First-principles data

Crystal	Case	Method	Remark	Result
clean Ru(0001)	Zr atom (bonded to 4 Cl, and to Ru of the surface) of intact adsorbed ZrCl4, areal coverage of 0.99 per square nanometer	r²SCAN ΔSCF on r²SCAN+rVV10 geometries	not checked against measurements; less sure for a transition metal in a compound	ΔBE(Zr 3d5/2) vs. Zr bonded to 4 Cl in gas-phase ZrCl<sub>4</sub>, after adding the work function Φ of the adsorbate-free surface -4.18 eV; initial-state Zr 3d5/2 CLS vs Zr bonded to 4 Cl in ZrCl<sub>4</sub>(g), after adding Φ of the adsorbate-free surface -0.92 eV; screening contribution to the Zr 3d5/2 binding energy shift with respect to Zr bound to 4 Cl in gaseous ZrCl<sub>4</sub>, with the work function of the adsorbate-free surface added -3.26 eV
gaseous tetraethoxozirconium (Zr(OEt)4)	Zr atom (bonded to 4 O), isolated molecule	PBEsol ΔSCF on r²SCAN+rVV10 geometries	its lab check passed, but lacked some of these elements; less sure for a transition metal in a compound	shift in Zr 3d5/2 core ionisation energy relative to zirconium attached to 4 Cl in ZrCl<sub>4</sub> gas -2.56 eV
clean monoclinic ZrO<sub>2</sub>(-111) surface	surface Zr atom (bonded to 6 O, and to Cl of the adsorbate; 1.3 Å below the adsorbate-free surface's top heavy atom; one of 3 alike) beside reacted SiH2Cl2 (split into ClH2Si (on O and Zr) and Cl (on Zr)), areal coverage of 0.75 per square nanometer	r²SCAN ΔSCF on r²SCAN+rVV10 geometries	its lab check passed, but had no case like this; other products may be lower; less sure for a transition metal in a compound	Zr 3d5/2 core-level shift with respect to the substrate line 0.07 eV; initial-state contribution to the Zr 3d5/2 core-level shift relative to the substrate peak 0.05 eV; final-state contribution to the Zr 3d5/2 core-level shift relative to the substrate peak 0.02 eV
non-crystalline SiO<sub>2</sub> carrying 4.1 OH per nm² of surface	Zr atom (in a molecule with no bond to the surface; bonded to 3 N and 5 C) of intact adsorbed ZrCp(NMe2)3, areal coverage of 0.69 per square nanometer	PBEsol ΔSCF on r²SCAN+rVV10 geometries	not checked against measurements; one small patch, and a learned potential made the glass; the surface is metastable, as it has a lower form; at best metastable, as a reacted form is lower; less sure for a transition metal in a compound	core-level Zr 3d5/2 binding-energy shift (relative to Zr bonded to 3 N and 5 C in gaseous ZrCp(NMe2)3) 0.83 eV
gaseous zirconium tetraiodide (ZrI4)	Zr atom (bonded to 4 I), free molecule	r²SCAN ΔSCF on r²SCAN+rVV10 geometries	its lab check passed, but lacked some of these elements; less sure for a transition metal in a compound	shift in Zr 3d5/2 core ionisation energy relative to zirconium attached to 4 Cl in ZrCl<sub>4</sub> gas -1.28 eV; ΔBE_initial(Zr 3d5/2) vs. Zr bonded to 4 Cl in ZrCl<sub>4</sub>(g) -0.29 eV; final-state term of ΔBE(Zr 3d5/2) vs. gas-phase ZrCl<sub>4</sub> (reference Zr bonded to 4 Cl) -0.99 eV
gaseous (cyclopentadienyl)tris(dimethylamido)zirconium (ZrCp(NMe2)3)	Zr atom (bonded to 3 N and 5 C), free molecule	HSE06 ΔSCF on r²SCAN+rVV10 geometries	its lab check passed, but lacked some of these elements; less sure for a transition metal in a compound	shift in Zr 3d5/2 core ionisation energy relative to zirconium attached to 4 Cl in ZrCl<sub>4</sub> gas -3.95 eV
gaseous tetramethoxozirconium (Zr(OMe)4)	Zr atom (bonded to 4 O), free molecule	r²SCAN ΔSCF on r²SCAN+rVV10 geometries	its lab check passed, but lacked some of these elements; less sure for a transition metal in a compound	shift in Zr 3d5/2 core ionisation energy relative to zirconium attached to 4 Cl in ZrCl<sub>4</sub> gas -2.44 eV; ΔBE_initial(Zr 3d5/2) vs. Zr bonded to 4 Cl in ZrCl<sub>4</sub>(g) -2.76 eV; final-state term of ΔBE(Zr 3d5/2) vs. gas-phase ZrCl<sub>4</sub> (reference Zr bonded to 4 Cl) 0.32 eV
hydroxylated α-Al<sub>2</sub>O<sub>3</sub>(0001) (15.3 bridging OH/nm²)	Zr atom (in C6H18N3Zr; bonded to 3 N, and to 3 O of the surface) of the adsorbed product of the step O-H* + Zr(NMe2)4 → O-Zr(NMe2)3* + HNMe2, areal coverage of 0.73 per square nanometer	r²SCAN ΔSCF on r²SCAN+rVV10 geometries	not checked against measurements; the product may have lower forms; less sure for a transition metal in a compound	core-level Zr 3d5/2 binding-energy shift (relative to Zr bonded to 4 N in gaseous Zr(NMe2)4) -0.66 eV; initial-state part of the Zr 3d5/2 shift (relative to Zr bonded to 4 N in gaseous Zr(NMe2)4) -0.02 eV; final-state (screening) part of the Zr 3d5/2 shift (relative to Zr bonded to 4 N in gaseous Zr(NMe2)4) -0.64 eV
clean Si-Co-Si trilayer-terminated CoSi<sub>2</sub>(111)	Zr atom (bonded to 4 N, and to 3 Co of the surface) of intact adsorbed Zr(NEtMe)4, areal coverage of 0.91 per square nanometer	PBEsol ΔSCF on r²SCAN+rVV10 geometries	not checked against measurements; less sure for a transition metal in a compound	core-level Zr 3d5/2 binding-energy shift (relative to Zr bonded to 4 N in gaseous Zr(NEtMe)4, after adding the adsorbate-free surface's work function) 0.64 eV
Ir(111) surface with a 1/4 ML (2×2) oxygen overlayer in fcc hollow sites	Zr atom (bonded to 4 Cl, and to O and Ir of the surface) of intact adsorbed ZrCl4, areal coverage of 0.98 per square nanometer	PBEsol ΔSCF on r²SCAN+rVV10 geometries	not checked against measurements; less sure for a transition metal in a compound	ΔBE(Zr 3d5/2) vs. Zr bonded to 4 Cl in gas-phase ZrCl<sub>4</sub>, after adding the work function Φ of the adsorbate-free surface -2.48 eV
non-crystalline InGaZnO<sub>4</sub> carrying 6.9 OH per nm² of surface	Zr atom (in C11H24N3Zr; bonded to 3 N and 5 C, and to O of the surface) of reacted ZrCp(NMe2)3 (turned into C11H24N3Zr (with H from the slab, on Ga and O)), areal coverage of 0.86 per square nanometer	HSE06 ΔSCF on r²SCAN+rVV10 geometries	not checked against measurements; one small patch, and a learned potential made the glass; the surface is metastable, as it has a lower form; other products may be lower; less sure for a transition metal in a compound	core-level Zr 3d5/2 binding-energy shift (relative to Zr bonded to 3 N and 5 C in gaseous ZrCp(NMe2)3) 1.10 eV
Si(100)-(2×1), with one OH and one H on each dimer, and every OH on the same side of the row	Zr atom (in C11H24N3Zr; bonded to 3 N and 5 C, and to O of the surface) of reacted ZrCp(NMe2)3 (turned into C11H24N3Zr (with H from the slab, on O)), coverage 0.85 per nm²	PBEsol ΔSCF on r²SCAN+rVV10 geometries	not checked against measurements; other products may be lower; less sure, as electrons probably drifted into a level that the hole pulls down; less sure for a transition metal in a compound	core-level Zr 3d5/2 binding-energy shift (relative to Zr bonded to 3 N and 5 C in gaseous ZrCp(NMe2)3) -0.10 eV
Si<sub>3</sub>N<sub>4</sub> (amorphous, 4.3 NH<sub>2</sub> + 4.3 NH per nm²)	Zr atom (bonded to 4 Cl, and to 2 N of the surface) of intact adsorbed ZrCl4, areal coverage of 0.86 per square nanometer	r²SCAN ΔSCF on r²SCAN+rVV10 geometries	not checked against measurements; one small patch, and a learned potential made the glass; the surface is metastable, as it has a lower form; less sure, as electrons probably drifted into a level that the hole pulls down; less sure for a transition metal in a compound	shift in Zr 3d5/2 core ionisation energy relative to zirconium attached to 4 Cl in ZrCl<sub>4</sub> gas -3.13 eV; final-state term of ΔBE(Zr 3d5/2) vs. gas-phase ZrCl<sub>4</sub> (reference Zr bonded to 4 Cl) -1.43 eV
clean Cu(111)	Zr atom (bonded to 4 I, and to 3 Cu of the surface) of intact adsorbed ZrI4, areal coverage of 1.14 per square nanometer	r²SCAN ΔSCF on r²SCAN+rVV10 geometries	not checked against measurements; less sure for a transition metal in a compound	ΔBE(Zr 3d5/2) vs. Zr bonded to 4 I in gas-phase ZrI<sub>4</sub>, after adding the work function Φ of the adsorbate-free surface -2.98 eV; initial-state Zr 3d5/2 CLS vs Zr bonded to 4 I in ZrI<sub>4</sub>(g), after adding Φ of the adsorbate-free surface -0.29 eV; screening contribution to the Zr 3d5/2 binding energy shift with respect to Zr bound to 4 I in gaseous ZrI<sub>4</sub>, with the work function of the adsorbate-free surface added -2.69 eV
clean Mo(110)	Zr atom (bonded to 4 N) of intact adsorbed Zr(NMe2)4, areal coverage of 0.89 per square nanometer	PBEsol ΔSCF on r²SCAN+rVV10 geometries	not checked against measurements; less sure for a transition metal in a compound	core-level Zr 3d5/2 binding-energy shift (relative to Zr bonded to 4 N in gaseous Zr(NMe2)4, after adding the adsorbate-free surface's work function) -0.55 eV
(0001) surface of 4H-SiC with every top-layer Si atom terminated by a single OH	Zr atom (in C8H26N4Zr; bonded to 4 N, and to 3 O of the surface) of reacted Zr(NMe2)4 (turned into C8H26N4Zr (with H2 from the slab, on O)), areal coverage of 1.02 per square nanometer	PBEsol ΔSCF on r²SCAN+rVV10 geometries	not checked against measurements; an idealized termination; other products may be lower; less sure for a transition metal in a compound	core-level Zr 3d5/2 binding-energy shift (relative to Zr bonded to 4 N in gaseous Zr(NMe2)4) 0.81 eV
gaseous zirconium tetrafluoride (ZrF4)	Zr atom (bonded to 4 F), free molecule	PBEsol ΔSCF on r²SCAN+rVV10 geometries	its lab check passed, but lacked some of these elements; less sure for a transition metal in a compound	shift in Zr 3d5/2 core ionisation energy relative to zirconium attached to 4 Cl in ZrCl<sub>4</sub> gas 1.35 eV
hydroxylated monoclinic HfO2(-111), with 2.3 terminal OH and 2.3 bridging OH per nm²	Zr atom (in Cl3Zr; bonded to 3 Cl, and to 3 O of the surface) of the adsorbed product of the step O-H* + ZrCl4 → O-ZrCl3* + HCl, coverage 0.76 per nm²	HSE06 ΔSCF on r²SCAN+rVV10 geometries	not checked against measurements; the product may have lower forms; less sure for a transition metal in a compound	shift in Zr 3d5/2 core ionisation energy relative to zirconium attached to 4 Cl in ZrCl<sub>4</sub> gas -2.08 eV
gaseous tetrakis(dimethylamido)zirconium (Zr(NMe2)4)	Zr atom (bonded to 4 N), free molecule	PBEsol ΔSCF on r²SCAN+rVV10 geometries	its lab check passed, but lacked some of these elements; less sure for a transition metal in a compound	shift in Zr 3d5/2 core ionisation energy relative to zirconium attached to 4 Cl in ZrCl<sub>4</sub> gas -4.02 eV